HSE06 with spin–orbit coupling run on tetragonal LuAlO3 (LuAP) (space group I4/mcm, #140), electrons in the conduction band finished: Seebeck coefficient at 300 K (doping 1e+18 per cm³) = -449 μV/K, Seebeck coefficient at 300 K (doping 1e+19 per cm³) = -255 μV/K, Seebeck coefficient at 300 K (doping 1e+20 per cm³) = -92 μV/K, Seebeck coefficient at 300 K (doping 1e+21 per cm³) = -21 μV/K
r²SCAN+rVV10 run on orthorhombic ZnBaS2 (space group Pnma, #62), calculated at 300 K finished: frequency below which heat is carried in 100 nm grains (50%) = 73 cm-1, frequency below which heat is carried in 100 nm grains (90%) = 203 cm-1
HSE06 with spin–orbit coupling run on tetragonal ZnCdGe2As4 (space group I-4, #82), free holes finished: Seebeck coefficient at 900 K (doping 1e+18 per cm³) = 483 μV/K, Seebeck coefficient at 900 K (doping 1e+19 per cm³) = 426 μV/K, Seebeck coefficient at 900 K (doping 1e+20 per cm³) = 244 μV/K, Seebeck coefficient at 900 K (doping 1e+21 per cm³) = 108 μV/K
r²SCAN run on Y4Co3Ga16 (space group P4/mmm) finished: plasma energy = 2.7 eV, root mean square Fermi speed = 0.57 ×10⁶ m/s, coupling weighted logarithmic mean phonon energy = 17 meV, coupling weighted root mean square phonon energy = 19 meV, lambda times mean square phonon energy = 61 meV², phonon energy below which half of lambda lies = 17 meV
r²SCAN run on tetragonal Mo7Nb (space group P4/mmm, #123) finished: resistivity at 300 K (a) = 6.8 μΩ cm, resistivity at 300 K (c) = 6.8 μΩ cm
r²SCAN with spin–orbit coupling run on orthorhombic BaGeN2 (space group Cmce, #64), electrons in the conduction band finished: highest power factor over relaxation time (with a coefficient of at least 100 microvolt per K, 300 K) = 2.4 ×10¹⁰ W/(m K² s), highest power factor over relaxation time (with a coefficient of at least 100 microvolt per K, 600 K) = 12 ×10¹⁰ W/(m K² s)
r²SCAN run on trigonal Nb10Si6C (space group P-31m, #162) finished: resistivity rise at 300 K = 0.39 % per K, resistivity at 77 K = 5.4 μΩ cm, resistivity of 8nm wire along best of three axes at 300 K = 66 μΩ cm, current weighted mean free path at 300 K = 3.9 nm, Drude lifetime at 300 K = 9.1 fs, electronic thermal conductivity by Wiedemann Franz at 300 K = 16 W/(m K)
HSE06 with spin–orbit coupling run on tetragonal Sr2Ba2P2O (space group I4/mmm, #139), electrons in the conduction band finished: highest power factor over relaxation time (300 K) = 2.8 ×10¹⁰ W/(m K² s), highest power factor over relaxation time (600 K) = 7.4 ×10¹⁰ W/(m K² s), highest power factor over relaxation time (900 K) = 13 ×10¹⁰ W/(m K² s)